Simulation summary

ωB97M-V//ωB97X-D3(BJ) gives the gas-phase dissociation LaCl3(NCMe)⁺ → LaCl2(NCMe)⁺ + Cl (NCMe: acetonitrile) (remark: not checked against measurements) a dissociation energy at 0 K of 1.07 eV. r2SCAN+rVV10 gives polar Pca2₁ ZrO2 containing Mg on 3.12% of cation sites together with compensating O-site vacancies on 1.56% of O sites ((001) film, -2% biaxial strain, Zr31MgO63 SQS cell, single domain, axis 1 = long axis, axis 3 ∥ P (fluorite reference)) (remark: functionals disagree widely) a clamped-ion piezoelectric constant e33 of 0.66 C/m² and an internal-strain part of the piezoelectric constant e33 of -1.39 C/m². ωB97M-V//r2SCAN+rVV10 predicts that the reaction O-H* + Hf(NMe2)4 → O-Hf(NMe2)3* + HNMe2 (Hf(NMe2)4 = tetrakis(dimethylamido)hafnium) at a full inhibitor layer of butanethiol (bound by BuSH + OH* → C4H9S* + H2O; 3.0 per nm²) on hydroxylated monoclinic ZrO2(-111), with 4.5 bridging OH per nm² (1.33 nm² cell) (remark: not checked against measurements) has a transition-state energy (relative to the separated reactants) of 0.09 eV, an activation barrier (from the adsorbed state) of 1.26 eV, a shift of the transition-state energy by the inhibitor (inhibited less uninhibited surface, each at its best site) of 2.72 eV, a reaction energy (from the separated reactants to the adsorbed products) of -0.95 eV and a reaction energy (from the separated reactants to the separated products) of -0.70 eV. B2GP-PLYP-D3(BJ)//ωB97X-D3(BJ) predicts that the reaction La(OH)2(g) + e⁻ → La(OH)⁺(g) + OH⁻(g) + e⁻ (remark: not checked against measurements) has a thermochemical threshold energy at 0 K of 8.88 eV. hybrid DFT (HSE06) gives substitutional Ga on an Al site near the amorphous Al2O3/amorphous InGaZnO4 interface (at a depth of 5.1 Å in amorphous Al2O3 from interface 1, 5-fold coordinated by O) (remark: one site in one model) a net spin moment (charge state 0) of 0.00 μB, a length of the Ga atom's shortest bond, to O (charge state 0) of 1.839 Å and an intrinsic atomic orbital (IAO) charge of the Ga atom (charge state 0) of 1.15 e. scalar-relativistic LDA gives an isolated pair of neutral Ar and Rb atoms (lowest electronic state found, relative to the separate atoms) (remark: not checked against measurements) an interaction energy (0.2 Å apart) of 12053.3 eV, an interaction energy (0.25 Å apart) of 7369.0 eV, an interaction energy (0.3 Å apart) of 4809.9 eV, an interaction energy (0.35 Å apart) of 3328.9 eV, an interaction energy (0.4 Å apart) of 2403.3 eV and an interaction energy (0.45 Å apart) of 1733.3 eV. DFT (r2SCAN) gives an O atom (bonded to 1 In, 1 Ga and 1 Zn; 2.40 Å from the defect) at an O vacancy holding one H (charge -1; as H on metal; the missing O was bonded to 3 In and 1 Ga; nearest metals Ga at 2.0 Å, In at 2.2 Å, In at 2.3 Å, In at 2.7 Å and In at 3.0 Å) in low-density a-InGaZnO4 (ρ = 5.53 g/cm³) (remark: such values missed their lab check; a learned potential made the glass; metals trap two of the electrons, and in HSE06 such forms are almost never as stable as charge +1) a quadrupole coupling C_Q of ¹⁷O of 3.78 MHz and a field-gradient asymmetry η of 0.33. r2SCAN on r2SCAN+rVV10 geometries predicts that a C atom (in C14H17Ru; bonded to 3 C and Ru; one of 2 alike) of the adsorbed product of the step Ru(EtCp)2 → C14H17Ru* + H* (Ru(EtCp)2 dissociates at a C-H bond of an ethyl's CH3) on Ru(0001), with a quarter layer of O in hcp hollows (2×2) (coverage 0.99 per nm²) (remark: the product may have lower forms) has a Bader charge of C (ground state) of -0.12 e. RPBE-D3//r2SCAN+rVV10 predicts that (3-aminopropyl)triethoxysilane adsorbed on β-Si3N4(0001) with 6.0 F and 6.0 NH per nm² (undissociated, 0.67 molecules/nm²) (remark: not checked against measurements) has an adsorption energy (negative if bound) of -0.87 eV. DFT (r2SCAN) gives gallium-site iron (Fe_Ga) in beta-Ga2O3 (C2/m, #12) (on Ga bonded to 6 O at 2.00 Å on average, magnetization 4 μB per cell at charge +1 and 5 μB per cell at charge 0) (remark: the spin is unsure; this method missed its lab check) a transition level above valence band (+1/0) of 0.49 eV and a transition level below conduction band (+1/0) of 2.53 eV. DFT (r2SCAN) predicts that amorphous Ni50Zr50 with one added Ni atom (largest interstitial voids as initial sites, relaxed, arithmetic mean over sites) (remark: this method missed its lab check; a learned potential made the glass; some hops end in hardly any well; single hops understate the barrier to diffusion) has a barrier of the easiest single hop of 0.73 eV. PBEsol on HSE06 geometries gives the complex formed by a substitutional antimony dopant and a silicon self-interstitial (Sb_Si–Si_i) in Si (charge 0, spin 1/2, about Cs symmetry, nucleus: Si with 4 Si at 2.33 to 2.40 Å, 3.21 Å from the atom with the most spin, mean of 2 alike) a net spin on the atom (in its Voronoi cell) of 0.020 electrons. DFT (r2SCAN) predicts that Pb on Al's site in α-Al2O3 (R-3c) (charge -1) (remark: such values missed their lab check, which had only other elements) has an initial-state Al 2p binding-energy shift from the perfect crystal (one atom 3.0 Å from the defect's centre, the lower in value of 2 sorts there) of -0.60 eV, an initial-state Al 2p binding-energy shift from the perfect crystal (mean over 3 atoms 3.0 Å from the defect's centre, the higher in value of 2 sorts there) of -0.42 eV and an initial-state Al 2p binding-energy shift from the perfect crystal (mean over 2 atoms 3.1 Å from the defect's centre) of -0.40 eV. rev-vdW-DF2 predicts that Al(CH3CH(CH2)CH3)(acac) adsorbed on Al/Ni-terminated NiAl(110) (acac: acetylacetonate) has a shortest bond from adsorbate Al to surface Ni of 2.42 Å, a shortest bond from adsorbate Al to surface Al of 3.11 Å, a Al-C bond length within the adsorbate of 1.98 Å, a longest C-C bond length within the adsorbate of 1.53 Å, a Al-O bond length within the adsorbate of 1.86 Å and a C-O bond length within the adsorbate of 1.30 Å. B3LYP-D4/C-PCM predicts that the intermediate in the aqueous cleavage of the Si-N bond of SiF-NH at a corner of the cage Si4(NH)6, whose other corners bear H (a cluster model of silicon nitride) by HF with H3O⁺ (3 further explicit waters, etchant at 1 mol/L, its parts already together, associative path; at this point: adduct) has a Si-N distance (bond to the leaving group) of 2.162 Å. DFT (LDA) gives Pca21-phase ZrO2 with tin on 6.25% of its cation sites and charge-uncompensated vacancies on 1.56% of its O sites (unstressed, disorder represented by a single Zr30Sn2O63 quasirandom cell) (remark: not checked against measurements) a mean static permittivity (at fixed strain) of 25.2, a mean optical permittivity of 5.60, a static permittivity along the long axis a (at fixed strain) of 21.7, a static permittivity along b (at fixed strain) of 26.7 and a static permittivity along the polar axis c (at fixed strain) of 27.2. PBE0-D3(BJ) on r2SCAN+rVV10 geometries gives the reaction Si-O + NH3 → Si-NH2 + H-O of one molecule with one Si-O bond in MgSiO3 glass (at a representative 1.62 Å Si–O bond, attacked Si coordinated by 4 O, leaving O by 1 Si and 3 Mg at 80°, 128° and 139° to the bond) (remark: a learned potential made the glass; the highest of 3 saddles) a computed gap of the cell at Γ (at the transition state) of 5.46 eV. rev-vdW-DF2 predicts that CH3N(CH3)CH2C(CH3)O surface species on a NiSi2(111) slab with silicon termination (remark: this method missed its lab check) has an adsorption energy (negative if bound) of -1.90 eV and a formation energy (against CH4(g), H2O(g), NH3(g) and H2(g)) of 3.52 eV. HSE06 ΔSCF predicts that a Hf atom (bonded to 7 O at 2.06 to 2.30 Å; 5.7 Å into the amorphous HfO2 from the interface) in a stack of all-amorphous HfO2-on-InGa3Zn2O8 stack (remark: atoms' shifts narrowly missed their lab check; one small model of the interface; the frozen core made Hf's shifts 21% too large in test molecules) has a core-level Hf 4f binding-energy shift (relative to the mean line inside the amorphous HfO2) of 0.15 eV. hybrid DFT (HSE06) predicts that interstitial F in a stack of amorphous HfO2 and amorphous SiO2 between TiN(001) electrodes with 1.7 more O per nm² (1.8 Å from the electrode's outer plane at interface 1 (with the amorphous HfO2), 8.6×10¹³ per cm²) (remark: one site in one model) has a number of Bader electrons that the electrode gains from the defect of -0.58 and a Bader charge of the F atom of -0.80 e. r2SCAN+rVV10 gives As in place of N at the 180° domain wall on (21-30) in wurtzite GaN (an IDB* with a kink every 2½ cells, whose step moves those kinks, charge 0, one defect per 87 Å² of wall) (remark: not checked against measurements) a barrier for the wall to step through the defect (easier direction) of 0.899 eV, a barrier for the wall to step through the defect (harder direction) of 0.908 eV, a highest overall climb for the wall to pass the defect (easier direction) of 1.269 eV, a highest overall climb for the wall to pass the defect (harder direction) of 1.308 eV and a barrier for the same area of wall without the defect of 1.138 eV. r2SCAN ΔSCF on r2SCAN+rVV10 geometries predicts that a surface W atom (bonded to H and 10 W, and to C and Ga of the adsorbate; level with the adsorbate-free surface's top heavy atom) beside reacted GaEt3 (split into C4H10Ga (on W) and C2H5 (on W)) on bare W(110) (coverage 0.88 per nm²) (remark: its lab check passed, but had no case like this; other products may be lower) has a core-level W 4f7/2 binding energy (from the Fermi level, calibrated to one measured line) of 31.28 eV, a core-level W 4f7/2 binding-energy shift (relative to the substrate's own line) of -0.11 eV, an initial-state part of the W 4f7/2 shift (relative to the substrate's own line) of 0.02 eV and a final-state (screening) part of the W 4f7/2 shift (relative to the substrate's own line) of -0.13 eV. B2GP-PLYP-D3(BJ)//ωB97X-D3(BJ) gives the gas-phase dissociative ionization e⁻ + PH2(OiPr) → PH(OiPr)⁺ + H + 2 e⁻ (remark: not checked against measurements) a thermochemical threshold energy at 0 K of 10.68 eV. transition-state theory on rev-vdW-DF2//r2SCAN+rVV10 gives the reaction MoOCl4 → MoOCl3* + Cl* at a full inhibitor layer of acetylacetone (enol) (bound by Hacac → C5H7O2* + ½ H2; 3.4 per nm²) on bare (100) face of TiN (at a gas pressure of 10 Pa, in a 1.78 nm² simulation cell) (remark: not checked against measurements; each molecule is taken to wait as the bound ion; its electronic state is in doubt; the adsorbed precursor is ionized, so this holds only at about one per cell; with estimated vibrations) a Arrhenius activation energy of the reaction from the adsorbed state (400 °C) of 1.67 eV, a log10 of the rate constant of the reaction from the adsorbed state in s⁻¹ (400 °C) of -1.6 and a log10 of the forward rate per site in s⁻¹, ignoring the reverse reaction (400 °C) of -1.6.